Cu₂Lu₂STe₃ (C2) was studied in r²SCAN, where its ⟨d⟩ from the Lu site to its 4 NNs equals 2.885 Å.